Calculated properties

r²SCAN+rVV10 gives K2AuVSe4 (Fddd) a mean atoms-in-molecules (AIM) charge on K of 0.82 e, a mean atoms-in-molecules (AIM) charge on Au of -0.09 e, a mean atoms-in-molecules (AIM) charge on V of 1.41 e and a mean atoms-in-molecules (AIM) charge on Se of -0.74 e.